DFT results

HfO2/SiO2/Si(110), interstitial H (charge +1; 5.2 Å into the amorphous HfO2 from the SiO2/HfO2 interface nearest the channel's lower face; nearest its centre are H at 0.0 Å, O at 1.0 Å and O at 2.0 Å) in a stack by PBEsol on HSE06 geometries (remark: atoms' shifts narrowly missed their lab check; one small model of the interface; includes a wider rearrangement of the stack) → initial-state O 1s binding-energy shift caused by the defect (one atom 1.0 Å from the defect's centre) 0.51 eV, initial-state O 1s binding-energy shift caused by the defect (one atom 2.0 Å from the defect's centre) 0.05 eV, initial-state Hf 4f binding-energy shift caused by the defect (one atom 2.5 Å from the defect's centre) 0.00 eV, initial-state Hf 4f binding-energy shift caused by the defect (one atom 2.7 Å from the defect's centre) 0.07 eV, initial-state O 1s binding-energy shift caused by the defect (one atom 2.8 Å from the defect's centre) 0.15 eV, initial-state O 1s binding-energy shift caused by the defect (one atom 2.9 Å from the defect's centre) 0.11 eV